crystal	space group	theory	mass per unit volume [g cm⁻³]
LiRuWO6	P-421m	r2SCAN+U	6.62